DFT results

Calculations on NiSb2F12 (space group P-1) with HSE06 yield a theoretical single-layer band gap of 6.08 eV. Calculations on TlOsO3 (space group R-3) with r2SCAN+rVV10 yield a theoretical single-layer band gap of 1.29 eV and a theoretical monolayer band gap with spin-orbit coupling of 0.93 eV. Calculations on CuNi2Sr2 (space group R-3m) with r2SCAN+rVV10 yield a theoretical single-layer band gap of 0.00 eV. With HSE06, we obtain for Pb3SrI8 (space group R-3m) a theoretical single-layer band gap of 3.50 eV. Calculations on PdNaBr4 (space group P21/c) with HSE06 yield a theoretical single-layer band gap of 1.66 eV. Calculations on BiYCl6 (space group C2) with HSE06 yield a theoretical single-layer band gap of 5.25 eV. Calculations on ZrIn2Se3 (space group P21/m) with HSE06 yield a theoretical single-layer band gap of 1.30 eV. Calculations on TlUOBr4 (space group C2/m) with HSE06 yield a theoretical single-layer band gap of 2.87 eV. Calculations on C28H16Cu2FeN12 (space group P-1) with HSE06 yield a theoretical single-layer band gap of 2.80 eV. Calculations on NaGaN4H8 (space group P21/c) with HSE06 yield a theoretical single-layer band gap of 4.59 eV. Calculations on Y3SeBr4Cl3 (space group P3m1) with HSE06 yield a theoretical single-layer band gap of 4.50 eV. With r2SCAN+U+rVV10, we obtain for TiCl3 (space group P-1) a theoretical single-layer band gap of 1.79 eV and a theoretical minimum direct band gap of the monolayer of 1.83 eV. With r2SCAN+rVV10, we obtain for RhPoCl (space group C2/m) a theoretical single-layer band gap of 1.42 eV and a theoretical monolayer band gap with spin-orbit coupling of 1.28 eV. Calculations on TiS2 (space group P-3m1) with r2SCAN+rVV10 yield a theoretical single-layer band gap of 0.29 eV and a theoretical minimum direct band gap of the monolayer of 0.62 eV. With HSE06, we obtain for LuH2Br (space group R-3m) a theoretical single-layer band gap of 2.40 eV. With r2SCAN+rVV10, we obtain for CaSb2F12 (space group C2) a theoretical single-layer band gap of 5.95 eV, a theoretical minimum direct band gap of the monolayer of 6.02 eV and a theoretical monolayer band gap with spin-orbit coupling of 5.95 eV.